Relaxed structures from a DFT study of these cases, among others:
- the reaction HBr(g) → HBr(surface, split or whole) on initially bare monoclinic WO3(001), after adsorbing 0.9 HBr per nm²
- the reaction HBr(g) → HBr(surface, split or whole) on initially bare monoclinic WO3(001), after adsorbing 1.8 HBr per nm²
- the removal of one surface atom as WO2Br2(g) on initially bare monoclinic WO3(001), after adsorbing 1.8 HBr per nm²
- the removal of one surface atom as H2O(g) on initially bare monoclinic WO3(001), after adsorbing 1.8 HBr per nm²
- the reaction HBr(g) → HBr(surface, split or whole) on initially bare monoclinic WO3(001), after adsorbing 2.8 HBr per nm²
- the removal of one surface atom as WO2Br2(g) on initially bare monoclinic WO3(001), after adsorbing 2.8 HBr per nm²
- the removal of one surface atom as H2O(g) on initially bare monoclinic WO3(001), after adsorbing 2.8 HBr per nm²
- the reaction HBr(g) → HBr(surface, split or whole) on initially bare monoclinic WO3(001), after adsorbing 3.7 HBr per nm²

They can include metastable forms and reference structures, such as a clean host or a free molecule. Learned potentials proposed many of the starting structures, and made any amorphous part.

The starting surface (96 O and 32 W atoms), relaxed in r2SCAN+rVV10 with the first 64 atoms held:
128
Lattice="10.4162 0 0 -0.0416 10.4161 0 0 0 35" pbc="T T F"
O 4.424 1.112 2
O 9.318 1.441 2.007
O 9.612 6.32 2
O 4.089 6.649 2.007
W 4.149 1.048 3.661
W 9.277 1.123 3.662
O 8.126 4.812 3.746
O 2.88 4.854 3.699
W 4.048 6.331 3.662
W 9.336 6.256 3.661
O 2.897 10.02 3.746
O 8.067 10.062 3.699
O 2.665 2.281 3.782
O 5.561 5.127 3.781
O 7.852 7.489 3.782
O 0.332 10.335 3.781
O 7.856 2.3 4.171
O 0.109 2.528 4.24
O 5.28 2.561 4.194
O 0.368 5.108 4.168
O 2.628 7.508 4.171
O 5.297 7.737 4.24
O 0.051 7.769 4.194
O 5.555 10.316 4.168
W 1.564 3.659 4.407
W 6.673 3.763 4.408
W 6.751 8.867 4.407
W 1.444 8.971 4.408
O 9.296 0.739 5.964
O 3.805 1.02 5.976
O 4.067 5.947 5.964
O 8.992 6.228 5.976
O 1.916 3.687 6.095
O 6.723 4.072 6.104
O 7.103 8.895 6.095
O 1.494 9.28 6.104
W 4.215 0.994 7.665
W 9.344 1.102 7.664
O 0.459 2.131 7.727
O 5.624 2.179 7.667
O 8.207 2.538 7.728
O 0.05 4.708 7.725
W 9.402 6.202 7.665
W 4.115 6.31 7.664
O 5.646 7.339 7.727
O 0.395 7.387 7.667
O 2.979 7.746 7.728
O 5.237 9.916 7.725
O 3.039 2.491 8.233
O 5.211 4.751 8.222
O 2.626 5.152 8.223
O 8.226 7.699 8.233
O -0.018 9.959 8.222
O 7.813 10.36 8.223
W 1.601 3.622 8.293
W 6.707 3.693 8.293
O 7.883 5.107 8.284
W 6.788 8.83 8.293
W 1.478 8.902 8.293
O 2.654 10.315 8.284
O 4.554 1.029 9.857
O 9.432 1.367 9.868
O 9.741 6.237 9.857
O 4.203 6.575 9.868
O 6.735 3.254 9.977
O 1.203 3.587 9.988
O 1.506 8.462 9.977
O 6.39 8.796 9.988
W 9.459 0.919 11.55
W 4.151 0.983 11.55
O 2.727 2.135 11.618
O 3.063 4.72 11.552
O 8.32 4.673 11.608
O 5.741 5.087 11.628
W 4.23 6.128 11.55
W 9.338 6.191 11.55
O 7.915 7.343 11.618
O 3.091 9.881 11.608
O 8.25 9.928 11.552
O 0.513 10.295 11.628
O 7.971 2.089 12.112
O 5.296 2.49 12.13
O 0.488 5.128 12.112
O 2.743 7.298 12.112
O 0.067 7.699 12.13
O 5.676 10.336 12.112
O 0.133 2.442 12.186
W 6.815 3.512 12.182
W 1.537 3.618 12.181
O 5.321 7.65 12.186
W 1.586 8.72 12.183
W 6.724 8.826 12.181
O 9.442 0.542 13.735
O 3.839 0.914 13.744
O 4.213 5.75 13.735
O 9.027 6.123 13.744
O 1.95 3.607 13.871
O 6.883 3.882 13.881
O 7.138 8.815 13.871
O 1.654 9.091 13.882
W 9.505 0.855 15.431
W 4.195 0.959 15.432
W 4.276 6.063 15.431
W 9.383 6.167 15.432
O 0.469 2.056 15.639
O 5.639 2.087 15.592
O 0.41 7.295 15.592
O 5.657 7.264 15.639
O 8.305 2.306 15.674
O 0.153 4.711 15.683
O 3.076 7.514 15.674
O 5.34 9.919 15.683
O 3.081 2.325 16.055
O 5.375 4.692 16.058
O 2.817 5.011 16.116
O 8.268 7.533 16.054
O 0.147 9.9 16.058
O 8.005 10.219 16.116
W 6.9 3.498 16.18
W 1.613 3.576 16.183
O 8.065 4.966 16.16
W 1.671 8.706 16.18
W 6.8 8.784 16.183
O 2.836 10.174 16.161
O 6.842 3.17 17.832
O 1.332 3.493 17.843
O 1.613 8.377 17.832
O 6.519 8.701 17.843

The surface at one coverage (1 Br, 1 H, 96 O and 32 W atoms), relaxed in r2SCAN+rVV10 with the first 64 atoms held:
130
Lattice="10.4162 0 0 -0.0416 10.4161 0 0 0 35" pbc="T T F"
O 4.424 1.112 2
O 9.318 1.441 2.007
O 9.612 6.32 2
O 4.089 6.649 2.007
W 4.149 1.048 3.661
W 9.277 1.123 3.662
O 8.126 4.812 3.746
O 2.88 4.854 3.699
W 4.048 6.331 3.662
W 9.336 6.256 3.661
O 2.897 10.02 3.746
O 8.067 10.062 3.699
O 2.665 2.281 3.782
O 5.561 5.127 3.781
O 7.852 7.489 3.782
O 0.332 10.335 3.781
O 7.856 2.3 4.171
O 0.109 2.528 4.24
O 5.28 2.561 4.194
O 0.368 5.108 4.168
O 2.628 7.508 4.171
O 5.297 7.737 4.24
O 0.051 7.769 4.194
O 5.555 10.316 4.168
W 1.564 3.659 4.407
W 6.673 3.763 4.408
W 6.751 8.867 4.407
W 1.444 8.971 4.408
O 9.296 0.739 5.964
O 3.805 1.02 5.976
O 4.067 5.947 5.964
O 8.992 6.228 5.976
O 1.916 3.687 6.095
O 6.723 4.072 6.104
O 7.103 8.895 6.095
O 1.494 9.28 6.104
W 4.215 0.994 7.665
W 9.344 1.102 7.664
O 0.459 2.131 7.727
O 5.624 2.179 7.667
O 8.207 2.538 7.728
O 0.05 4.708 7.725
W 9.402 6.202 7.665
W 4.115 6.31 7.664
O 5.646 7.339 7.727
O 0.395 7.387 7.667
O 2.979 7.746 7.728
O 5.237 9.916 7.725
O 3.039 2.491 8.233
O 5.211 4.751 8.222
O 2.626 5.152 8.223
O 8.226 7.699 8.233
O -0.018 9.959 8.222
O 7.813 10.36 8.223
W 1.601 3.622 8.293
W 6.707 3.693 8.293
O 7.883 5.107 8.284
W 6.788 8.83 8.293
W 1.478 8.902 8.293
O 2.654 10.315 8.284
O 4.554 1.029 9.857
O 9.432 1.367 9.868
O 9.741 6.237 9.857
O 4.203 6.575 9.868
O 6.732 3.247 9.975
O 1.2 3.601 9.986
O 1.511 8.461 9.981
O 6.389 8.804 9.985
W 9.47 0.918 11.546
W 4.142 0.995 11.548
W 9.317 6.186 11.546
O 8.265 9.916 11.546
O 2.718 2.143 11.589
O 3.065 4.736 11.59
O 8.323 4.655 11.576
O 5.749 5.092 11.63
W 4.251 6.134 11.569
O 7.902 7.337 11.606
O 3.094 9.886 11.614
O 0.528 10.302 11.591
O 7.959 2.063 12.109
O 5.287 2.507 12.131
O 0.479 5.136 12.126
O 2.73 7.315 12.116
O 0.058 7.71 12.115
W 1.577 8.716 12.149
O 5.683 10.357 12.101
O 0.115 2.451 12.152
W 6.826 3.498 12.171
W 1.527 3.627 12.165
O 5.317 7.677 12.165
W 6.724 8.851 12.172
O 9.501 0.523 13.723
O 3.852 0.943 13.727
O 8.983 6.123 13.717
O 4.256 5.852 13.774
O 1.917 3.535 13.852
O 6.939 3.884 13.861
O 7.137 8.847 13.859
O 1.61 9.121 13.869
W 9.537 0.806 15.427
W 4.229 1.024 15.411
W 9.379 6.197 15.398
O 5.719 2.065 15.505
W 4.349 6.022 15.524
O 0.44 7.268 15.472
O 3.087 7.615 15.511
O 8.391 2.331 15.648
O 5.719 7.281 15.608
O 0.513 1.996 15.695
O 0.102 4.684 15.661
O 5.301 9.93 15.75
O 5.409 4.607 15.943
O 2.754 5.012 15.894
O 8.31 7.577 16.024
W 1.743 8.719 15.96
O 3.141 2.365 16.053
W 6.993 3.478 16.144
W 1.586 3.593 16.137
O 0.122 9.825 16.057
O 2.773 10.227 16.067
O 7.989 10.262 16.074
O 8.055 5.002 16.174
W 6.781 8.795 16.172
O 1.754 8.247 17.707
O 6.865 3.128 17.789
O 1.395 3.594 17.814
O 6.577 8.707 17.84
H 2.48 7.615 18.06
Br 4.131 6.452 18.179

The surface at one coverage (2 Br, 2 H, 96 O and 32 W atoms), relaxed in r2SCAN+rVV10 with the first 64 atoms held:
132
Lattice="10.4162 0 0 -0.0416 10.4161 0 0 0 35" pbc="T T F"
O 4.424 1.112 2
O 9.318 1.441 2.007
O 9.612 6.32 2
O 4.089 6.649 2.007
W 4.149 1.048 3.661
W 9.277 1.123 3.662
O 8.126 4.812 3.746
O 2.88 4.854 3.699
W 4.048 6.331 3.662
W 9.336 6.256 3.661
O 2.897 10.02 3.746
O 8.067 10.062 3.699
O 2.665 2.281 3.782
O 5.561 5.127 3.781
O 7.852 7.489 3.782
O 0.332 10.335 3.781
O 7.856 2.3 4.171
O 0.109 2.528 4.24
O 5.28 2.561 4.194
O 0.368 5.108 4.168
O 2.628 7.508 4.171
O 5.297 7.737 4.24
O 0.051 7.769 4.194
O 5.555 10.316 4.168
W 1.564 3.659 4.407
W 6.673 3.763 4.408
W 6.751 8.867 4.407
W 1.444 8.971 4.408
O 9.296 0.739 5.964
O 3.805 1.02 5.976
O 4.067 5.947 5.964
O 8.992 6.228 5.976
O 1.916 3.687 6.095
O 6.723 4.072 6.104
O 7.103 8.895 6.095
O 1.494 9.28 6.104
W 4.215 0.994 7.665
W 9.344 1.102 7.664
O 0.459 2.131 7.727
O 5.624 2.179 7.667
O 8.207 2.538 7.728
O 0.05 4.708 7.725
W 9.402 6.202 7.665
W 4.115 6.31 7.664
O 5.646 7.339 7.727
O 0.395 7.387 7.667
O 2.979 7.746 7.728
O 5.237 9.916 7.725
O 3.039 2.491 8.233
O 5.211 4.751 8.222
O 2.626 5.152 8.223
O 8.226 7.699 8.233
O -0.018 9.959 8.222
O 7.813 10.36 8.223
W 1.601 3.622 8.293
W 6.707 3.693 8.293
O 7.883 5.107 8.284
W 6.788 8.83 8.293
W 1.478 8.902 8.293
O 2.654 10.315 8.284
O 4.554 1.029 9.857
O 9.432 1.367 9.868
O 9.741 6.237 9.857
O 4.203 6.575 9.868
O 6.744 3.246 9.974
O 1.19 3.582 9.984
O 1.511 8.452 9.97
O 6.389 8.79 9.995
W 4.131 0.985 11.54
O 3.079 4.685 11.492
W 4.215 6.101 11.542
O 8.255 9.918 11.528
W 9.467 0.905 11.558
O 2.692 2.1 11.563
O 8.329 4.673 11.632
O 5.746 5.095 11.592
W 9.349 6.194 11.576
O 7.916 7.34 11.616
O 3.111 9.85 11.569
O 0.527 10.301 11.602
O 7.963 2.089 12.117
O 5.275 2.489 12.072
W 6.807 3.504 12.139
O 0.524 5.125 12.102
O 2.739 7.274 12.104
O 0.079 7.716 12.11
W 6.71 8.821 12.122
O 5.691 10.329 12.085
O 0.133 2.446 12.207
W 1.54 3.607 12.155
O 5.325 7.653 12.176
W 1.607 8.721 12.163
O 9.447 0.522 13.714
O 3.843 0.902 13.683
O 4.186 5.738 13.713
O 2.083 3.592 13.814
O 6.758 3.885 13.834
O 9.149 6.154 13.757
O 1.703 9.128 13.85
O 7.136 8.824 13.851
W 4.277 0.86 15.359
W 9.547 1.002 15.396
O 0.623 2.019 15.381
O 8.32 2.373 15.361
O 0.254 4.581 15.429
W 4.284 6.127 15.397
O 5.683 2.024 15.544
W 9.602 6.047 15.476
O 5.758 7.197 15.498
O 0.553 7.287 15.478
O 5.342 9.82 15.506
O 3.153 7.547 15.654
O 8.011 4.972 15.878
O 8.349 7.629 15.863
W 6.98 8.75 15.889
O 3.198 2.314 16.046
W 6.87 3.561 16.032
O 0.138 9.901 16.015
O 7.943 10.259 16.006
W 1.782 3.509 16.067
O 5.343 4.676 16.111
O 2.828 5.024 16.132
W 1.621 8.771 16.138
O 2.866 10.201 16.136
O 9.499 1.511 17.61
O 7.111 3.102 17.662
O 1.247 3.33 17.676
O 1.603 8.414 17.785
H 8.683 1.985 17.867
H 10.24 2.087 17.885
Br 9.694 6.098 18.047
Br 6.439 8.558 18.234

A gas (2 Br, 2 O and 1 W atoms), relaxed in r2SCAN+rVV10:
5
pbc="F F F"
W 0.085 0.084 0.001
O 1.33 0.275 -1.134
O 0.281 1.314 1.149
Br -2.023 0.365 -1.091
Br 0.328 -2.039 1.074

The surface at one coverage (3 Br, 3 H, 96 O and 32 W atoms), relaxed in r2SCAN+rVV10 with the first 64 atoms held:
134
Lattice="10.4162 0 0 -0.0416 10.4161 0 0 0 35" pbc="T T F"
O 4.424 1.112 2
O 9.318 1.441 2.007
O 9.612 6.32 2
O 4.089 6.649 2.007
W 4.149 1.048 3.661
W 9.277 1.123 3.662
O 8.126 4.812 3.746
O 2.88 4.854 3.699
W 4.048 6.331 3.662
W 9.336 6.256 3.661
O 2.897 10.02 3.746
O 8.067 10.062 3.699
O 2.665 2.281 3.782
O 5.561 5.127 3.781
O 7.852 7.489 3.782
O 0.332 10.335 3.781
O 7.856 2.3 4.171
O 0.109 2.528 4.24
O 5.28 2.561 4.194
O 0.368 5.108 4.168
O 2.628 7.508 4.171
O 5.297 7.737 4.24
O 0.051 7.769 4.194
O 5.555 10.316 4.168
W 1.564 3.659 4.407
W 6.673 3.763 4.408
W 6.751 8.867 4.407
W 1.444 8.971 4.408
O 9.296 0.739 5.964
O 3.805 1.02 5.976
O 4.067 5.947 5.964
O 8.992 6.228 5.976
O 1.916 3.687 6.095
O 6.723 4.072 6.104
O 7.103 8.895 6.095
O 1.494 9.28 6.104
W 4.215 0.994 7.665
W 9.344 1.102 7.664
O 0.459 2.131 7.727
O 5.624 2.179 7.667
O 8.207 2.538 7.728
O 0.05 4.708 7.725
W 9.402 6.202 7.665
W 4.115 6.31 7.664
O 5.646 7.339 7.727
O 0.395 7.387 7.667
O 2.979 7.746 7.728
O 5.237 9.916 7.725
O 3.039 2.491 8.233
O 5.211 4.751 8.222
O 2.626 5.152 8.223
O 8.226 7.699 8.233
O -0.018 9.959 8.222
O 7.813 10.36 8.223
W 1.601 3.622 8.293
W 6.707 3.693 8.293
O 7.883 5.107 8.284
W 6.788 8.83 8.293
W 1.478 8.902 8.293
O 2.654 10.315 8.284
O 4.554 1.029 9.857
O 9.432 1.367 9.868
O 9.741 6.237 9.857
O 4.203 6.575 9.868
O 6.743 3.243 9.976
O 1.19 3.591 9.981
O 1.512 8.442 9.969
O 6.394 8.803 9.992
W 4.117 0.978 11.537
O 2.686 2.096 11.55
O 3.089 4.691 11.51
O 3.117 9.841 11.55
W 9.49 0.91 11.565
O 8.332 4.66 11.611
O 5.766 5.102 11.576
W 4.235 6.104 11.553
W 9.335 6.189 11.575
O 7.906 7.335 11.606
O 8.272 9.92 11.559
O 0.538 10.308 11.565
O 7.943 2.085 12.108
O 5.267 2.514 12.071
W 6.805 3.493 12.117
W 1.542 3.618 12.146
O 0.526 5.136 12.105
O 2.73 7.276 12.129
O 0.066 7.724 12.105
O 5.309 7.683 12.127
W 1.599 8.71 12.139
W 6.708 8.837 12.102
O 5.7 10.353 12.072
O 0.121 2.463 12.18
O 9.49 0.598 13.745
O 3.862 0.904 13.663
O 4.291 5.803 13.707
O 9.13 6.129 13.736
O 2.078 3.555 13.796
O 6.796 3.889 13.838
O 7.09 8.798 13.833
O 1.652 9.206 13.808
W 4.316 0.904 15.338
O 3.155 7.701 15.326
O 5.743 2.04 15.422
O 8.38 2.456 15.414
O 0.238 4.564 15.438
W 9.664 6.073 15.44
W 4.207 6.243 15.405
O 0.604 7.275 15.364
W 9.526 1.054 15.457
O 0.666 2.011 15.516
O 5.78 7.223 15.584
O 5.318 9.841 15.57
O 8.401 7.666 15.822
W 6.83 3.673 15.9
O 7.985 5.035 15.867
O 2.78 5.099 15.93
W 6.995 8.734 15.858
O 7.908 10.277 15.859
O 5.333 4.66 16.036
W 1.63 8.849 16.012
O 0.11 9.848 16.001
O 3.281 2.371 16.072
W 1.804 3.502 16.084
O 2.819 10.287 16.072
O 7.01 3.135 17.627
O 4.102 6.604 17.642
O 1.791 8.293 17.62
O 1.43 3.523 17.728
H 3.263 7.037 17.898
H 7.765 2.56 17.975
Br 9.719 6.147 17.994
H 4.819 7.162 17.994
Br 9.376 1.268 18.114
Br 6.64 8.691 18.28

The surface at one coverage (4 Br, 4 H, 96 O and 32 W atoms), relaxed in r2SCAN+rVV10 with the first 64 atoms held:
136
Lattice="10.4162 0 0 -0.0416 10.4161 0 0 0 35" pbc="T T F"
O 4.424 1.112 2
O 9.318 1.441 2.007
O 9.612 6.32 2
O 4.089 6.649 2.007
W 4.149 1.048 3.661
W 9.277 1.123 3.662
O 8.126 4.812 3.746
O 2.88 4.854 3.699
W 4.048 6.331 3.662
W 9.336 6.256 3.661
O 2.897 10.02 3.746
O 8.067 10.062 3.699
O 2.665 2.281 3.782
O 5.561 5.127 3.781
O 7.852 7.489 3.782
O 0.332 10.335 3.781
O 7.856 2.3 4.171
O 0.109 2.528 4.24
O 5.28 2.561 4.194
O 0.368 5.108 4.168
O 2.628 7.508 4.171
O 5.297 7.737 4.24
O 0.051 7.769 4.194
O 5.555 10.316 4.168
W 1.564 3.659 4.407
W 6.673 3.763 4.408
W 6.751 8.867 4.407
W 1.444 8.971 4.408
O 9.296 0.739 5.964
O 3.805 1.02 5.976
O 4.067 5.947 5.964
O 8.992 6.228 5.976
O 1.916 3.687 6.095
O 6.723 4.072 6.104
O 7.103 8.895 6.095
O 1.494 9.28 6.104
W 4.215 0.994 7.665
W 9.344 1.102 7.664
O 0.459 2.131 7.727
O 5.624 2.179 7.667
O 8.207 2.538 7.728
O 0.05 4.708 7.725
W 9.402 6.202 7.665
W 4.115 6.31 7.664
O 5.646 7.339 7.727
O 0.395 7.387 7.667
O 2.979 7.746 7.728
O 5.237 9.916 7.725
O 3.039 2.491 8.233
O 5.211 4.751 8.222
O 2.626 5.152 8.223
O 8.226 7.699 8.233
O -0.018 9.959 8.222
O 7.813 10.36 8.223
W 1.601 3.622 8.293
W 6.707 3.693 8.293
O 7.883 5.107 8.284
W 6.788 8.83 8.293
W 1.478 8.902 8.293
O 2.654 10.315 8.284
O 4.554 1.029 9.857
O 9.432 1.367 9.868
O 9.741 6.237 9.857
O 4.203 6.575 9.868
O 6.734 3.231 9.971
O 1.186 3.582 9.984
O 1.505 8.44 9.971
O 6.373 8.79 9.984
O 3.092 4.676 11.482
O 8.279 9.884 11.482
W 9.47 0.878 11.557
W 4.125 0.968 11.561
O 2.695 2.095 11.569
O 8.347 4.629 11.557
O 5.774 5.096 11.568
W 4.241 6.086 11.557
W 9.313 6.176 11.561
O 7.882 7.303 11.569
O 3.118 9.837 11.557
O 0.545 10.304 11.568
O 7.939 2.057 12.079
O 5.278 2.515 12.093
W 6.817 3.481 12.097
W 1.523 3.615 12.099
O 0.53 5.138 12.07
O 2.71 7.265 12.079
O 0.049 7.723 12.093
W 1.588 8.689 12.097
W 6.711 8.823 12.099
O 5.717 10.346 12.07
O 0.123 2.464 12.163
O 5.31 7.672 12.163
O 9.437 0.584 13.686
O 3.917 0.891 13.703
O 4.208 5.792 13.686
O 9.104 6.099 13.703
O 2.03 3.604 13.785
O 6.895 3.93 13.798
O 7.217 8.812 13.785
O 1.666 9.138 13.798
O 5.876 2.01 15.307
O 0.647 7.218 15.307
W 4.48 0.868 15.391
W 9.541 1.08 15.392
O 0.689 1.987 15.372
O 8.437 2.502 15.375
O 0.196 4.541 15.384
W 9.667 6.076 15.391
W 4.312 6.288 15.392
O 5.876 7.195 15.372
O 3.208 7.71 15.375
O 5.383 9.749 15.384
O 3.304 2.456 15.807
O 5.33 4.595 15.815
O 8.491 7.664 15.807
O 0.101 9.803 15.815
W 1.882 3.535 15.856
W 6.87 3.677 15.857
O 2.749 5.103 15.913
W 7.069 8.743 15.856
W 1.641 8.885 15.857
O 7.936 10.311 15.913
O 8.007 5.053 15.969
O 2.778 10.261 15.969
O 6.842 3.113 17.581
O 1.394 3.354 17.592
O 1.613 8.321 17.581
O 6.581 8.562 17.592
H 6.236 2.4 17.946
H 1.008 7.607 17.946
Br 4.71 0.933 18.028
Br 9.63 1.242 18.038
H 0.704 2.716 17.953
Br 9.897 6.141 18.028
Br 4.401 6.45 18.038
H 5.891 7.925 17.953

The surface at one coverage (4 Br, 4 H, 96 O and 32 W atoms), relaxed in r2SCAN+rVV10 with the first 64 atoms held:
136
Lattice="10.4162 0 0 -0.0416 10.4161 0 0 0 35" pbc="T T F"
O 4.424 1.112 2
O 9.318 1.441 2.007
O 9.612 6.32 2
O 4.089 6.649 2.007
W 4.149 1.048 3.661
W 9.277 1.123 3.662
O 8.126 4.812 3.746
O 2.88 4.854 3.699
W 4.048 6.331 3.662
W 9.336 6.256 3.661
O 2.897 10.02 3.746
O 8.067 10.062 3.699
O 2.665 2.281 3.782
O 5.561 5.127 3.781
O 7.852 7.489 3.782
O 0.332 10.335 3.781
O 7.856 2.3 4.171
O 0.109 2.528 4.24
O 5.28 2.561 4.194
O 0.368 5.108 4.168
O 2.628 7.508 4.171
O 5.297 7.737 4.24
O 0.051 7.769 4.194
O 5.555 10.316 4.168
W 1.564 3.659 4.407
W 6.673 3.763 4.408
W 6.751 8.867 4.407
W 1.444 8.971 4.408
O 9.296 0.739 5.964
O 3.805 1.02 5.976
O 4.067 5.947 5.964
O 8.992 6.228 5.976
O 1.916 3.687 6.095
O 6.723 4.072 6.104
O 7.103 8.895 6.095
O 1.494 9.28 6.104
W 4.215 0.994 7.665
W 9.344 1.102 7.664
O 0.459 2.131 7.727
O 5.624 2.179 7.667
O 8.207 2.538 7.728
O 0.05 4.708 7.725
W 9.402 6.202 7.665
W 4.115 6.31 7.664
O 5.646 7.339 7.727
O 0.395 7.387 7.667
O 2.979 7.746 7.728
O 5.237 9.916 7.725
O 3.039 2.491 8.233
O 5.211 4.751 8.222
O 2.626 5.152 8.223
O 8.226 7.699 8.233
O -0.018 9.959 8.222
O 7.813 10.36 8.223
W 1.601 3.622 8.293
W 6.707 3.693 8.293
O 7.883 5.107 8.284
W 6.788 8.83 8.293
W 1.478 8.902 8.293
O 2.654 10.315 8.284
O 4.554 1.029 9.857
O 9.432 1.367 9.868
O 9.741 6.237 9.857
O 4.203 6.575 9.868
O 6.734 3.252 9.98
O 1.191 3.612 9.982
O 1.505 8.46 9.98
O 6.378 8.82 9.982
O 2.687 2.107 11.539
O 3.086 4.699 11.535
O 7.874 7.315 11.539
O 8.273 9.907 11.535
W 9.475 0.907 11.568
W 4.114 0.992 11.552
O 8.341 4.646 11.598
O 5.771 5.11 11.593
W 4.246 6.115 11.568
W 9.301 6.199 11.552
O 3.112 9.854 11.598
O 0.542 10.318 11.593
O 7.914 2.07 12.059
O 0.1 2.49 12.119
O 5.263 2.534 12.081
W 6.806 3.492 12.092
W 1.517 3.639 12.127
O 0.506 5.158 12.128
O 2.685 7.278 12.059
O 0.034 7.742 12.081
O 5.287 7.698 12.119
W 1.577 8.7 12.092
W 6.705 8.848 12.127
O 5.693 10.366 12.128
O 9.427 0.703 13.703
O 3.864 1.009 13.715
O 4.198 5.911 13.703
O 9.051 6.217 13.715
O 1.999 3.504 13.795
O 6.874 3.897 13.821
O 7.186 8.712 13.795
O 1.645 9.105 13.821
O 0.082 4.579 15.344
O 5.269 9.787 15.344
W 4.356 0.889 15.395
O 5.785 2.033 15.434
W 9.544 6.097 15.395
O 0.556 7.241 15.434
W 9.285 0.957 15.467
O 0.566 1.965 15.525
O 8.334 2.512 15.52
W 4.056 6.165 15.467
O 5.754 7.173 15.525
O 3.105 7.72 15.52
O 2.624 5.067 15.745
O 7.812 10.275 15.745
W 6.794 3.681 15.834
O 5.257 4.581 15.777
W 1.565 8.889 15.834
O 0.028 9.789 15.777
O 7.91 5.082 15.947
O 2.682 10.29 15.947
W 1.667 3.366 15.978
W 6.854 8.574 15.978
O 3.22 2.395 16.095
O 8.407 7.603 16.095
O 4.731 0.633 17.601
O 1.229 3.655 17.61
O 9.918 5.841 17.601
O 6.416 8.863 17.61
H 0.104 5.088 17.802
H 5.291 10.296 17.802
Br 9.511 1.02 18.048
Br 4.282 6.228 18.048
H 5.081 1.413 18.06
H 10.268 6.621 18.06
Br 6.742 3.252 18.226
Br 1.513 8.46 18.226

The surface at one coverage (6 Br, 6 H, 96 O and 32 W atoms), relaxed in r2SCAN+rVV10 with the first 64 atoms held:
140
Lattice="10.4162 0 0 -0.0416 10.4161 0 0 0 35" pbc="T T F"
O 4.424 1.112 2
O 9.318 1.441 2.007
O 9.612 6.32 2
O 4.089 6.649 2.007
W 4.149 1.048 3.661
W 9.277 1.123 3.662
O 8.126 4.812 3.746
O 2.88 4.854 3.699
W 4.048 6.331 3.662
W 9.336 6.256 3.661
O 2.897 10.02 3.746
O 8.067 10.062 3.699
O 2.665 2.281 3.782
O 5.561 5.127 3.781
O 7.852 7.489 3.782
O 0.332 10.335 3.781
O 7.856 2.3 4.171
O 0.109 2.528 4.24
O 5.28 2.561 4.194
O 0.368 5.108 4.168
O 2.628 7.508 4.171
O 5.297 7.737 4.24
O 0.051 7.769 4.194
O 5.555 10.316 4.168
W 1.564 3.659 4.407
W 6.673 3.763 4.408
W 6.751 8.867 4.407
W 1.444 8.971 4.408
O 9.296 0.739 5.964
O 3.805 1.02 5.976
O 4.067 5.947 5.964
O 8.992 6.228 5.976
O 1.916 3.687 6.095
O 6.723 4.072 6.104
O 7.103 8.895 6.095
O 1.494 9.28 6.104
W 4.215 0.994 7.665
W 9.344 1.102 7.664
O 0.459 2.131 7.727
O 5.624 2.179 7.667
O 8.207 2.538 7.728
O 0.05 4.708 7.725
W 9.402 6.202 7.665
W 4.115 6.31 7.664
O 5.646 7.339 7.727
O 0.395 7.387 7.667
O 2.979 7.746 7.728
O 5.237 9.916 7.725
O 3.039 2.491 8.233
O 5.211 4.751 8.222
O 2.626 5.152 8.223
O 8.226 7.699 8.233
O -0.018 9.959 8.222
O 7.813 10.36 8.223
W 1.601 3.622 8.293
W 6.707 3.693 8.293
O 7.883 5.107 8.284
W 6.788 8.83 8.293
W 1.478 8.902 8.293
O 2.654 10.315 8.284
O 4.554 1.029 9.857
O 9.432 1.367 9.868
O 9.741 6.237 9.857
O 4.203 6.575 9.868
O 6.758 3.248 9.972
O 1.205 3.588 9.99
O 1.53 8.456 9.972
O 6.392 8.797 9.99
O 3.107 4.662 11.536
O 8.294 9.87 11.536
W 9.471 0.882 11.557
W 4.222 1.115 11.578
O 2.68 2.084 11.599
O 8.384 4.657 11.64
O 5.772 5.109 11.584
W 4.242 6.09 11.557
W 9.409 6.323 11.578
O 7.868 7.292 11.599
O 3.155 9.865 11.64
O 0.543 10.316 11.584
O 5.289 2.551 12.031
O 0.06 7.759 12.031
O 7.928 2.038 12.086
O 0.093 2.49 12.128
W 1.508 3.62 12.1
W 6.957 3.573 12.105
O 0.544 5.149 12.06
O 2.699 7.246 12.086
O 5.281 7.698 12.128
W 1.728 8.781 12.105
W 6.695 8.828 12.1
O 5.731 10.357 12.06
O 9.509 0.679 13.721
O 3.994 0.9 13.735
O 4.28 5.887 13.721
O 9.181 6.108 13.735
O 1.946 3.583 13.813
O 6.876 3.888 13.812
O 7.133 8.791 13.813
O 1.647 9.096 13.812
W 9.552 1.064 15.447
W 4.323 6.272 15.447
W 4.277 0.755 15.474
O 5.821 1.957 15.494
O 8.432 2.498 15.491
W 9.464 5.963 15.474
O 0.592 7.165 15.494
O 3.203 7.706 15.491
O 0.693 2.005 15.562
O 0.158 4.53 15.555
O 5.881 7.213 15.562
O 5.346 9.738 15.555
O 3.286 2.487 15.801
O 2.723 5.129 15.803
O 8.473 7.695 15.801
O 7.91 10.337 15.803
W 1.865 3.56 15.865
O 5.314 4.61 15.871
O 7.939 5.053 15.917
W 7.052 8.768 15.865
O 0.085 9.818 15.871
O 2.71 10.262 15.917
W 6.75 3.481 15.965
W 1.521 8.689 15.965
O 6.861 3.275 17.68
O 1.632 8.483 17.68
Br 4.503 1.04 18.144
Br 9.417 1.152 18.133
Br 9.691 6.248 18.144
Br 4.188 6.36 18.133
Br 1.619 3.52 18.246
Br 6.807 8.728 18.246
H 6.908 4.342 18.658
H 1.679 9.551 18.658
H 0.927 0.538 18.853
H 2.579 0.506 18.852
H 6.115 5.746 18.853
H 7.766 5.714 18.852
O 1.742 0.041 19.173
O 6.929 5.249 19.173
